| crystal | functional | remark | work function of the separated electrode [eV] |
|---|---|---|---|
| crystalline W3YC4–amorphous Al2O3 interface, interfacial oxygen 7 nm⁻² | DFT (r2SCAN) | a learned potential made the glass | 3.614 |